{"formula": "Ga(CH3)3 + HBr → Ga(CH3)2Br + CH4 protolysis transition state in the gas phase", "case": "singlet reaction channel", "xc": "ωB97X-D3(BJ)", "magnitude of the imaginary wavenumber [1/cm]": 734, "overall charge on the first reactant's atoms by Hirshfeld (stockholder) partitioning [e]": 0.04}
{"formula": "cubic BAs", "case": "B-site Na, q = -2, Na displaced from the lattice site on relaxation, similar to a vacancy–interstitial complex", "xc": "r2SCAN + T-matrix", "remark": "not checked against measurements", "lowest phonon resonance frequency (sharp or broad resonance) in the scattering phase shifts [THz]": 2.6}
{"formula": "NH2/NH-terminated β-Si3N4(0001) with 6.0 NH2 nm⁻² and 6.0 NH nm⁻²", "case": "C atom (in C4FeO4; bonded to O and Fe; one of 4 alike) of the adsorbed product of the step Fe(CO)5 → Fe(CO)4* + CO, surface concentration Γ = 0.67 nm⁻²", "xc": "r2SCAN ΔSCF on r2SCAN+rVV10 geometries", "remark": "not checked against measurements; the product may have lower forms; less sure, as electrons probably drifted into a level that the hole pulls down", "core-level C 1s binding-energy shift (relative to C bonded to O and Fe in gaseous Fe(CO)5, a mean over 5 such atoms) [eV]": -3.19, "final-state (screening) part of the C 1s shift (relative to C bonded to O and Fe in gaseous Fe(CO)5, a mean over 5 such atoms) [eV]": -1.19}
{"formula": "the gas-phase oxidative addition Ir(C2H4)Cp + HBr → IrH(C2H4)CpBr", "xc": "collision theory for hard spheres 5 Å across", "remark": "not checked against measurements; no saddle was found, and the real rate may be far lower; may be far slower at low pressure", "log10 of the upper-bound bimolecular rate constant in cm³/(molecule·s) at 100 °C (high-pressure limit)": -9.6, "log10 of the upper-bound bimolecular rate constant in cm³/(molecule·s) at 200 °C (high-pressure limit)": -9.5, "log10 of the upper-bound bimolecular rate constant in cm³/(molecule·s) at 300 °C (high-pressure limit)": -9.5, "log10 of the upper-bound bimolecular rate constant in cm³/(molecule·s) at 400 °C (high-pressure limit)": -9.4}
{"formula": "gallium zinc oxide (amorphous, 2 Ga per 1 Zn)", "case": "Ga atom (bonded to 4 O; 2.62 Å from the defect) at interstitial H (charge +1; as a hydroxyl; nearest metals Ga at 2.4 Å, Ga at 2.5 Å, Zn at 2.5 Å, Ga at 2.6 Å and Ga at 3.4 Å)", "xc": "r²SCAN", "remark": "not checked against measurements; a learned potential made the glass; includes a lasting rearrangement of the glass; without the cell's charged background, about 0.2 eV higher per unit of positive charge; with the core hole its sign may differ", "ΔE_B(Ga 1s, initial state) with respect to the pristine-film Ga average [eV]": -0.02, "defect-induced initial-state shift in the Ga 1s binding energy of the same atom [eV]": 0.08}
{"formula": "BN", "sg": "F-43m", "case": "interstitial Fe, charge -1, 1 unpaired electron", "xc": "GGA-PBEsol", "remark": "from a small supercell, whose images affect the defect strongly", "minimum iron–nitrogen separation r_min [angstrom]": 1.71, "shortest Fe–B distance around Fe (×2) [angstrom]": 1.83, "distance from Fe to each of its 2nd to 3rd closest N neighbors [angstrom]": 1.83, "Fe–B distance (3rd nearest B atom) [angstrom]": 1.85, "4th shortest Fe–N interatomic distance [angstrom]": 1.92, "4th shortest Fe–B interatomic distance [angstrom]": 2.05}
{"formula": "hydroxylated wurtzite ZnO(10-10) with 3.0 singly coordinated (terminal) OH, 3.0 bridging OH and 3.0 H2O per nm²", "case": "reaction O-H* + WF6 → O-WF5* + HF (first ligand exchange), A = 1.34 nm² per surface cell", "xc": "r2SCAN+rVV10", "remark": "other bonds change too", "W-O bond length of the newly formed bond in the product [angstrom]": 1.78}
{"formula": "CH2CH2OH adsorbate on the Mo(110) slab with a pre-existing adlayer of 2.3 Cp rings/nm²", "case": "in-plane cell area 1.75 nm²", "xc": "r2SCAN+rVV10//rev-vdW-DF2", "remark": "the same calculation in rev-vdW-DF2 missed its lab check on clean surfaces", "formation energy (gas-phase references: CH4, H2O, H2) [eV]": 1.28}
{"formula": "amorphous In2O3", "case": "In atom (bonded to 5 O; 3.65 Å from the defect) at two interstitial H from a split H2 (charge 0; as one H on metal and a hydroxyl; the metals nearest to either H are In at 1.7 Å, In at 2.7 Å, In at 2.8 Å, In at 2.9 Å and In at 3.2 Å)", "xc": "r²SCAN", "remark": "not checked against measurements; a learned potential made the glass; includes a lasting rearrangement of the glass; with the core hole its sign may differ", "ΔE_B(In 1s, initial state) with respect to the pristine-film In average [eV]": 0.16, "defect-induced initial-state shift in the In 1s binding energy of the same atom [eV]": 0.02}
{"formula": "alpha-GaN", "case": "N-site S neighboring a Ga vacancy defect, charge 0, spin 1, about C1 symmetry, nucleus: N with 3 Ga at 1.93 to 1.94 Å, with the most spin, mean of 2 alike", "xc": "r2SCAN on HSE06 geometries", "C_Q(¹⁴N) [MHz]": 3.81, "site spin magnetisation (Voronoi-cell integration) [electrons]": 0.811}
{"formula": "beta-Ga2O3", "sg": "C2/m", "case": "Sr on Ga's site, on the Ga site with 6 O neighbours at a mean 2.00 Å, net spin 2 μB at charge +1 and 1 μB at charge 0, in a metastable form at charge 0", "xc": "HISS", "remark": "the same atoms are lower as another defect; such values missed their lab check", "PL band width W(0 K) for electron capture by the +1 state [eV]": 0.59}
{"formula": "bare (-111) surface of monoclinic ZrO2", "case": "surface O atom (bonded to 2 Zr, and to Ge of the adsorbate; 0.1 Å above the adsorbate-free surface's top heavy atom) beside reacted GeCl4 (split into Cl3Ge (on O and Zr) and Cl (on Zr)), surface concentration Γ = 0.75 nm⁻²", "xc": "r2SCAN on r2SCAN+rVV10 geometries", "remark": "other products may be lower", "initial-state Bader charge of O (no core hole) [e]": -1.28, "Bader charge on core-ionised O, counting the hole's positive charge [e]": -0.78}
{"formula": "zinc-blende GaAs", "case": "Ga-site Pd, charge -1, spin 1, about C3v symmetry, nucleus: Ga with 4 As at 2.42 to 2.46 Å, 4.09 Å from the atom with the most spin, mean of 3 alike", "xc": "HSE", "remark": "the ground state is unsure; sensitive to the k-mesh; rough, as it's sensitive to the k-mesh; the isotropic part lacks core polarization", "⁶⁹Ga isotropic hyperfine coupling [MHz]": -14.8, "anisotropic part (A∥ − a_iso)/2 of the ⁶⁹Ga hyperfine interaction [MHz]": -0.20}
{"formula": "Ti2AlC", "sg": "P6_3/mmc, No. 194", "case": "MAX phase, tensile loading along [10-10] under uniaxial-stress conditions", "xc": "r²SCAN", "remark": "not checked against measurements; in r2SCAN an instability sets in before the peak", "ε_eng at peak tensile stress [%]": 20}
{"formula": "zinc-blende AlP", "sg": "F-43m", "case": "interstitial Au, in the growth that favours it most, with chemical potentials relative to the elements of 0 eV for Au", "xc": "r2SCAN with HSE06 band edges", "remark": "a lower state may be missing; not checked against measurements", "ΔE_f(q = +2) with the Fermi energy at the VBM [eV]": 1.24, "ΔE_f(q = +1) with the Fermi energy at the VBM [eV]": 1.18, "ΔE_f(q = -1) with the Fermi energy at the VBM [eV]": 5.32, "defect formation enthalpy with the Fermi energy at midgap [eV]": 2.33}
{"formula": "β-phase ZrF4(100) with a single added ZrF4 unit", "case": "reaction Zr(HCOO)4* → Zr(HCOO)4(g) at the added Zr atom (originally bonded to 6 F), surface area of 1.54 nm² per cell", "xc": "r2SCAN+rVV10", "remark": "not checked against measurements", "ΔE_des of the etch product [eV]": 3.66}
{"formula": "amorphous In-Ga oxide (In:Ga = 2:1)", "case": "O atom (bonded to 2 In and 2 Ga; 3.41 Å from the defect) at an O vacancy holding one H (charge -1; as H on metal; the missing O was bonded to 1 In and 2 Ga; nearest metals In at 1.7 Å, Ga at 1.9 Å, Ga at 2.4 Å, In at 3.2 Å and Ga at 3.4 Å)", "xc": "r²SCAN", "remark": "such values missed their lab check; a learned potential made the glass; it may ionize in a larger cell; metals trap two of the electrons, and in HSE06 such forms are almost never as stable as charge +1", "¹⁷O C_Q [MHz]": 1.90, "quadrupolar asymmetry parameter η_Q": 0.83}
{"formula": "bare ZnS(110) (zinc-blende phase)", "case": "etch step *SH + *SH → *S + H2S(g) (H2S forming from SH and a neighbouring SH; once the site has reacted with 2 HCl), surface area of 1.22 nm² per cell", "xc": "RPBE//r2SCAN+rVV10", "remark": "not checked against measurements; a higher saddle may lie on the way; a spin crossing wasn't calculated; other bonds change too; the initial surface may have a lower form; the path doesn't form the gaseous product; the saddle covers only a later part of the step; the saddle covers only part of the step", "energy barrier of the back reaction from the adsorbed products [eV]": 0.77}
{"formula": "Pbcn HfO2 (100) slab in vacuum (6 cation layers)", "case": "indexed with a = 4.9 Å, b = 5.7 Å, c = 5.2 Å, clean slab biaxially strained by -3%", "xc": "HSE06 on r2SCAN+rVV10 geometries", "remark": "not checked against measurements; it may have no barrier to the lower form; only metastable", "surface energy σ (mean of both faces, relative to the equally strained crystal) [J/m^2]": 2.19, "energy above the unstrained bulk P21/c phase [meV per cation]": 749.7, "absolute value of the vacuum-level discontinuity across the film [eV]": 0.24}
{"formula": "t-Hf0.25Zr0.75O2:La (P42/nmc) with 12.5% La on the cation sublattice and 3.12% charge-compensating V_O on the O sublattice", "case": "fully relaxed, single Zr21Hf7La4O62 SQS", "xc": "HSE06 on r2SCAN+rVV10 geometries", "remark": "the same calculation in r2SCAN+rVV10 missed its lab check; the polar phase is strongly distorted; the tetragonal cell is distorted, and is tetragonal only on average", "relative energy with respect to the ferroelectric Pca2_1 phase [meV per formula unit]": -27.9}
{"formula": "(Ca, Zr) co-doped layered hexagonal GaN with 16.7% Ca and 16.7% Zr on the cation sites, layers held flat", "case": "ε_xx = ε_yy = 0% referred to the wurtzite phase's (0001) plane, one SQS realization, Ga32Ca8Zr8N48", "xc": "GGA-PBEsol", "remark": "the same calculation in HSE06 missed its lab check", "calculated VBM–CBM gap (counting any defect levels) [eV]": 1.60}
{"formula": "Σ = 5 (310) symmetric tilt boundary about [001] in fcc copper decorated with substitutional titanium", "case": "1 Ti/(0.20 nm² GB), tension ⊥ GB, T = 0 K, fixed lateral cell, 40-site bicrystal, min. width 3.6 Å, GB–GB distance 12 Å, ε vs. clean bicrystal length, tension > 0", "xc": "RPBE", "normal stress σ_n (ε = 18%) [GPa]": 15.6, "normal stress σ_n (ε = 21%) [GPa]": 16.5, "normal stress σ_n (ε = 21.75%) [GPa]": 16.7}
{"formula": "wurtzite AlN", "case": "Al-site B neighboring a N vacancy defect, charge +2, Cs symmetry, local vibrational mode: the 2nd highest of 2", "xc": "PBEsol at r2SCAN's lattice", "wave number within the harmonic approximation [1/cm]": 968}
{"formula": "TiAl", "sg": "P4/mmm, No. 123", "case": "nitrogen atoms inserted at random interstitial positions, 5.9 for every 100 atomic sites of the perfect crystal", "xc": "GGA-PBEsol", "typical d_NN(N–N) [angstrom]": 3.12, "typical distance d(N–Al) to the closest Al atom [angstrom]": 2.00, "typical distance d(N–Ti) to the closest Ti atom [angstrom]": 2.03, "typical d_NN(Al–Al) [angstrom]": 2.80, "typical distance d(Al–Ti) to the closest Ti atom [angstrom]": 2.79, "typical d_NN(Ti–Ti) [angstrom]": 2.80}
{"formula": "a single Si adatom on Rh(110)", "xc": "transition-state theory on RPBE with PBEsol's prefactor", "remark": "the same calculation in r2SCAN+rVV10 missed its lab check on barriers; the prefactor is assumed, and may be tenfold off", "rate per path of the adatom exchange mechanism with a surface-layer atom at 25 °C [s⁻¹]": 8500, "rate per path of the adatom exchange mechanism with a surface-layer atom at 100 °C [s⁻¹]": 450000, "rate per path of the adatom exchange mechanism with a surface-layer atom at 250 °C [s⁻¹]": 4.1e+07, "rate per path of the adatom exchange mechanism with a surface-layer atom at 400 °C [s⁻¹]": 5e+08}
{"formula": "WC", "sg": "P-6m2, No. 187", "case": "C-site In", "xc": "PBEsol on r2SCAN geometries", "remark": "not checked against measurements", "dissolution energy of In with bulk In and diamond as reference states [eV]": 10.76}
{"formula": "hexagonal La2O3", "case": "La-site Si neighboring an O vacancy defect, charge +2, spin 1/2, on the O site with 6 La at a mean 2.73 Å, about Cs symmetry, nucleus: O with 4 La at 2.35 to 2.45 Å, 2.35 Å from the atom with the most spin", "xc": "HSE", "local p-channel spin population (PAW-sphere projection) [electrons]": 0.004}
{"formula": "α-quartz SiO2", "sg": "P3_221, No. 154", "case": "Si-site Mg neighboring Si-site Sn, charge -1, spin 1/2, about C1 symmetry, nucleus: Si with 4 O at 1.60 to 1.63 Å, 3.37 Å from the atom with the most spin", "xc": "HSE", "remark": "HSE06, which gave the structure, may spread the hole too far; the isotropic part lacks core polarization", "smallest-magnitude principal value of the ²⁹Si hyperfine tensor [MHz]": 9.66, "²⁹Si hyperfine parameter A_2 (principal values ordered by magnitude) [MHz]": 14.7, "²⁹Si HF tensor principal value A_ii (largest in magnitude) [MHz]": 15.3}
{"formula": "bare Ir(111)", "case": "band of the rock of CH3 bonded to N (mixed with the antisymmetric N-C stretch of CH3 bonded to N; the 2nd highest in wavenumber of 3 such; 6 modes per cell) at the reacting site after the step Ti(NMe2)4 → Ti(NMe2)3* + NMe2*, 1.0 nm² cell", "xc": "rev-vdW-DF2", "remark": "not checked against measurements; the product may have lower forms", "infrared intensity per cell for polarization perpendicular to the surface [km/mol]": 0.4}
{"formula": "F-for-O substitution in amorphous In-Ga oxide with 1 In to every 5 Ga", "case": "site average, E_F at the conduction-band edge, referenced to ½F2 and ½O2", "xc": "DD-PBE0", "remark": "a learned potential made the glass; not checked against measurements", "formation energy in charge state +1 [eV]": 0.26}
{"formula": "an SnS-type monolayer of Si2STe (Si and S above, Si and Te below)", "case": "relaxed from a polar start", "xc": "GGA-PBEsol", "remark": "not checked against measurements; another form is lower than the polar one", "armchair-direction cell parameter [angstrom]": 4.169, "lattice constant along the zigzag direction [angstrom]": 3.815, "thickness t between the top and bottom planes of atoms [angstrom]": 2.61, "metal off-centring along the armchair axis [angstrom]": 0.390, "step in the planar-averaged electrostatic potential, upper vacuum minus lower [V]": -0.263}
{"formula": "the gas-phase ligand exchange Co(tmeda)Cl2 + AlH(CH3)2 → CoH(tmeda)Cl + Al(CH3)2Cl", "case": "tmeda: tetramethylethylenediamine", "xc": "collision-limit rate theory on r2SCAN-D4//ωB97X-D3(BJ)", "remark": "not checked against measurements; no saddle was found, and the real rate may be far lower", "log10 of the upper-bound bimolecular rate constant in cm³/(molecule·s) at 100 °C (high-pressure limit)": -9.8, "log10 of the upper-bound bimolecular rate constant in cm³/(molecule·s) at 200 °C (high-pressure limit)": -9.7, "log10 of the upper-bound bimolecular rate constant in cm³/(molecule·s) at 300 °C (high-pressure limit)": -9.6, "log10 of the upper-bound bimolecular rate constant in cm³/(molecule·s) at 400 °C (high-pressure limit)": -9.5}